Within PET-OMat-S (machine-learned potential), Ni₂Fe₃ in P4/mmm (biaxially strained by +2% in the (001) plane, cell otherwise fixed) is found to have an energy difference ΔE with respect to the unstrained lattice of 9.646 meV per atom and a half-trace of the in-plane stress tensor (compression negative) of 6.609 GPa. Within PBEsol, Ruddlesden-Popper Sr2TiO4 in I4/mmm (-1.5% biaxial strain in the (100) plane) is found to have an energy difference ΔE with respect to the unstrained lattice of 5.850 meV per atom and a half-trace of the in-plane stress tensor (compression negative) of -4.811 GPa. Cu₂TiSc in P4/mmm (biaxial ε∥ = -2.4%, (001) plane) was studied in MACE-MPA-0 (machine-learned potential), where its energy difference ΔE with respect to the unstrained lattice equals 6.949 meV per atom and its half-trace of the in-plane stress tensor (compression negative) equals -2.719 GPa. CuNiCo in P3m1 (uniaxial strain ∥ [11̄00]: -3%, transverse dimensions constant) was studied in PET-OMat-S (machine-learned potential), where its energy difference ΔE with respect to the unstrained lattice equals 10.46 meV per atom and its uniaxial normal stress (compression negative) equals -10.52 GPa. Ni4MnCu3 in I4/mmm (+1.5% biaxial strain in the (001) plane, other dimensions held) was studied in MACE-MPA-0 (machine-learned potential), where its energy difference ΔE with respect to the unstrained lattice equals 5.425 meV per atom and its half-trace of the in-plane stress tensor (compression negative) equals 4.804 GPa. Within EAM (force field), Ni₂PdFe in R3m (uniaxial strain ∥ [0001]: -3%, transverse dimensions constant) is found to have an energy difference ΔE with respect to the unstrained lattice of 9.631 meV per atom and a uniaxial normal stress (compression negative) of -8.737 GPa. ZrTa2WC4 in Cmmm (+2% biaxial strain in the (010) plane) was studied in PET-OMat-S (machine-learned potential), where its energy difference ΔE with respect to the unstrained lattice equals 18.86 meV per atom and its half-trace of the in-plane stress tensor (compression negative) equals 12.68 GPa. Within SevenNet-l3i5 (machine-learned potential), SrNb2C2 in P2/m (+2% biaxial strain in the (010) plane, other dimensions held) is found to have an energy difference ΔE with respect to the unstrained lattice of 11.32 meV per atom and a half-trace of the in-plane stress tensor (compression negative) of 4.762 GPa. Within PET-MAD-S 1.6+D3(BJ) (machine-learned potential), Ga₆InAs₇ in R3m (biaxial ε∥ = -1.6%, (112̄0) plane) is found to have an energy difference ΔE with respect to the unstrained lattice of 5.098 meV per atom and a half-trace of the in-plane stress tensor (compression negative) of -2.272 GPa. Within PBEsol, Al₂Sc₃Y₂N₇ in R3m (biaxially strained by +1% in the (0001) plane, cell otherwise fixed) is found to have an energy difference ΔE with respect to the unstrained lattice of 3.275 meV per atom and a half-trace of the in-plane stress tensor (compression negative) of 4.820 GPa. Within PET-OMAD-S+D3(BJ) (machine-learned potential), AlScGa₂O₆ in P1 (biaxial ε∥ = +1%, (100) plane) is found to have an energy difference ΔE with respect to the unstrained lattice of 1.451 meV per atom and a half-trace of the in-plane stress tensor (compression negative) of 2.171 GPa. PdAg in P3m1 (biaxially strained by +2.4% in the (112̄0) plane, cell otherwise fixed) was studied in PET-OMat-S (machine-learned potential), where its energy difference ΔE with respect to the unstrained lattice equals 14.70 meV per atom and its half-trace of the in-plane stress tensor (compression negative) equals 5.564 GPa. TaCs₃O₈ in I4̄2m (biaxially strained by +3% in the (110) plane, cell otherwise fixed) was studied in r²SCAN, where its energy difference ΔE with respect to the unstrained lattice equals 4.956 meV per atom and its half-trace of the in-plane stress tensor (compression negative) equals 1.577 GPa. Within PBE+D3(BJ), Sn₂Ti₂S₇Se in P3m1 (+1.2% [11̄00] uniaxial strain) is found to have an energy difference ΔE with respect to the unstrained lattice of 0.940 meV per atom and a uniaxial normal stress (compression negative) of 1.309 GPa. MoW₂N₃ in P3m1 (biaxial ε∥ = -1%, (0001) plane) was studied in AM05 (remark: doubtful), where its energy difference ΔE with respect to the unstrained lattice equals 3.347 meV per atom. VIrSr₂O₆ in I4/m (biaxially strained by +3% in the (110) plane, cell otherwise fixed) was studied in PET-OMAD-S+D3(BJ) (machine-learned potential), where its energy difference ΔE with respect to the unstrained lattice equals 27.62 meV per atom and its half-trace of the in-plane stress tensor (compression negative) equals 12.02 GPa.